Calculated properties

When the (11-20) surface of Cd2SSe (R3m) (8.4 Å film) is calculated with GGA-PBEsol, the mean distance to the nearest neighbour is 2.509 Å, the distance between the film's outermost nuclei is 6.979 Å and the shortest distance between two atoms is 2.464 Å.

We ran GGA-PBE on the (11-20) FeCo surface (P-6m2) (7.5 Å slab) (remark: not the ground state) and found that its mean distance to the nearest neighbour is 2.413 Å, its distance between the film's outermost nuclei is 6.473 Å and its shortest distance between two atoms is 2.375 Å.

When a sheet of BiSb3SeTe5 (Cm) (3 layers) is calculated with PBE+D3(BJ), the mean distance to the nearest neighbour is 2.971 Å, the height between the outermost atoms is 27.34 Å and the mean spacing of the layers is 9.936 Å.

We ran r2SCAN meta-GGA on the (111) face of Cs2SeBr6 (cesium hexabromoselenate(IV)) (Fm-3m) (6.2 Å slab) and found that its mean distance to the nearest neighbour is 2.848 Å, its distance between the film's outermost nuclei is 2.999 Å and its shortest distance between two atoms is 2.597 Å.

We ran GGA-PBE on the (100) Cu3BrI2 surface (Imm2) (6.3 Å slab) and found that its mean distance to the nearest neighbour is 2.461 Å, its distance between the film's outermost nuclei is 4.977 Å and its shortest distance between two atoms is 2.375 Å.

When a freestanding sheet of NiPO3 (C2/m) (1-layer slab) is calculated with rev-vdW-DF2 (remark: not the ground state), the mean distance to the nearest neighbour is 1.678 Å, the height between the outermost atoms is 2.678 Å and the lattice constant a is 4.860 Å.

We ran GGA-PBE on the (11-20) Sn2HfCdAu2 surface (R3m) (4.6 Å slab) and found that its mean distance to the nearest neighbour is 2.771 Å, its distance between the film's outermost nuclei is 2.710 Å and its shortest distance between two atoms is 2.652 Å.

We ran GGA-PBEsol on the (100) ordered Hf0.5Ti0.5O2 surface (C2/m) (10.1 Å slab) and found that its mean distance to the nearest neighbour is 1.939 Å, its distance between the film's outermost nuclei is 8.443 Å and its shortest distance between two atoms is 1.882 Å.

When the (010) face of TiSe (titanium(II) selenide) (Pnma) (6.8 Å slab) is calculated with GGA-PBEsol, the mean distance to the nearest neighbour is 2.460 Å, the distance between the film's outermost nuclei is 5.645 Å and the shortest distance between two atoms is 2.414 Å.

When a (111)-oriented film of Tl3Th (thickness ≈ 11 Å, Lu substituted for the outermost Th) is calculated with GGA-PBEsol, the mean distance to the nearest neighbour is 3.201 Å, the height between the outermost atoms is 8.552 Å and the distance from a replaced site to the nearest atom of the rest of the film is 3.103 Å.

When the (100) Pd2GdP2 surface (I4/mmm) (6.2 Å slab) is calculated with GGA-PBE, the mean distance to the nearest neighbour is 2.468 Å, the distance between the film's outermost nuclei is 4.336 Å and the shortest distance between two atoms is 2.185 Å.

We ran GGA-PBE on the (110) face of CrS2 (chromium disulfide) (I-42d) (9.0 Å slab) and found that its mean distance to the nearest neighbour is 2.136 Å, its distance between the film's outermost nuclei is 7.670 Å and its shortest distance between two atoms is 2.005 Å.